Calculated properties

Within DFT-LDA, MgCa$_{4}$Te$_{3}$S$_{2}$ (No. 44) is found to have a harmonic mean of the directional hole effective masses of 0.479 m₀.
Within WC, GdTeCl (No. 129) (remark: doubtful: the gap is so narrow that the bands may be inverted) is found to have a harmonic mean of the directional hole effective masses of 0.297 m₀.
Within r2SCAN meta-GGA, Ga$_{2}$STe$_{2}$ (No. 9) is found to have a harmonic mean of the directional hole effective masses of 0.462 m₀.
InHgCsCl$_{6}$ (No. 149) was studied in DFT-LDA (remark: doubtful), where its harmonic mean of the directional hole effective masses equals 3.894 m₀.
Within DFT (PBEsol), BaKBO$_{3}$ (No. 12) (remark: doubtful) is found to have a harmonic mean of the directional hole effective masses of 3.665 m₀.
Within r2SCAN meta-GGA, Sr4ZnO5 (I4) (remark: doubtful) is found to have a harmonic mean of the directional hole effective masses of 1.696 m₀.
Within DFT (PBEsol), SnRb$_{2}$TeO$_{6}$ (No. 146) (remark: doubtful) is found to have a harmonic mean of the directional hole effective masses of 4.644 m₀.
BaSr$_{4}$S$_{5}$ (No. 139) was studied in rSCAN, where its harmonic mean of the directional hole effective masses equals 0.574 m₀.
Ba2SrW2O9 (R-3m) was studied in DFT (PBEsol) (remark: doubtful), where its harmonic mean of the directional hole effective masses equals 1.549 m₀.
Sr$_{2}$As$_{2}$O$_{2}$S$_{3}$ (No. 12) was studied in r2SCAN meta-GGA, where its harmonic mean of the directional hole effective masses equals 0.382 m₀.
Y2Sc2GaN5 (Immm) was studied in r2SCAN meta-GGA, where its harmonic mean of the directional hole effective masses equals 0.416 m₀.
ScMgNO (No. 51) was studied in r2SCAN+D3(BJ)-ATM, where its harmonic mean of the directional hole effective masses equals 0.575 m₀.
CdAuCsTe$_{2}$ (No. 67) was studied in r2SCAN meta-GGA, where its harmonic mean of the directional hole effective masses equals 0.619 m₀.
Within DFT (PBEsol), Mg$_{3}$BaO$_{4}$ (No. 65) is found to have a harmonic mean of the directional hole effective masses of 1.044 m₀.
Within r2SCAN meta-GGA, TlRb$_{2}$NO$_{4}$ (No. 44) (remark: doubtful) is found to have a harmonic mean of the directional hole effective masses of 2.234 m₀.
Within v2-sregTM, Pb7SnTe8 (P4/mmm) is found to have a harmonic mean of the directional hole effective masses of 0.100 m₀.
Within DFT (PBEsol), PdRb$_{2}$S$_{2}$ (No. 71) (remark: doubtful) is found to have a harmonic mean of the directional hole effective masses of 1.419 m₀.
Within SOGGA11, Au$_{2}$KCs$_{3}$P$_{2}$ (No. 6) is found to have a harmonic mean of the directional hole effective masses of 1.559 m₀.
Within HISS, GaInAu$_{2}$Te$_{4}$ (No. 121) (remark: doubtful: the gap is so narrow that the bands may be inverted) is found to have a harmonic mean of the directional hole effective masses of 0.068 m₀.
Within WC, Li6AsSb (P-6m2) is found to have a harmonic mean of the directional hole effective masses of 0.403 m₀.
ZnHgS$_{2}$ (No. 33) was studied in HLE16, where its harmonic mean of the directional hole effective masses equals 0.541 m₀.
Within r2SCAN meta-GGA, Li$_{2}$GeI$_{4}$ (No. 12) is found to have a harmonic mean of the directional hole effective masses of 0.673 m₀.
Cd2SnSiP4 (I-42m) was studied in r2SCAN meta-GGA (remark: doubtful), where its harmonic mean of the directional hole effective masses equals 0.203 m₀.
Within r2SCAN meta-GGA, AlIn3AsSb3 (Pmm2) (remark: doubtful: the gap is so narrow that the bands may be inverted) is found to have a harmonic mean of the directional hole effective masses of 0.059 m₀.
Sc$_{4}$Sr$_{3}$O$_{9}$ (No. 166) was studied in r2SCAN meta-GGA, where its harmonic mean of the directional hole effective masses equals 1.284 m₀ and its highest Γ-point phonon frequency of the simulation cell equals 776.1 1/cm.
Within DFT (PBEsol), InBaGeH (No. 156) is found to have a harmonic mean of the directional hole effective masses of 1.037 m₀, a Hill shear modulus of 33.00 GPa, a modulus of elasticity (Hill average) of 79.18 GPa, a single-crystal elastic constant C11 of 112.1 GPa and a single-crystal elastic constant C12 of 28.92 GPa.
Within r2SCAN meta-GGA, Pb$_{4}$HgS$_{5}$ (No. 166) is found to have a harmonic mean of the directional hole effective masses of 0.354 m₀.
TlPSSe2 (Immm) was studied in r2SCAN meta-GGA (remark: doubtful), where its harmonic mean of the directional hole effective masses equals 0.925 m₀.
Within BLYP, CsNaCdTe2 (I-4m2) is found to have a harmonic mean of the directional hole effective masses of 0.520 m₀.
Al$_{3}$Ga$_{3}$P$_{4}$Sb$_{2}$ (No. 25) was studied in r2SCAN meta-GGA, where its harmonic mean of the directional hole effective masses equals 0.278 m₀.
Li2MgGeS2Se2 (C2) was studied in r2SCAN meta-GGA (remark: doubtful), where its harmonic mean of the directional hole effective masses equals 1.508 m₀.
Within DFT (PBEsol), Rb$_{4}$HIBr$_{2}$ (No. 10) (remark: doubtful) is found to have a harmonic mean of the directional hole effective masses of 4.574 m₀.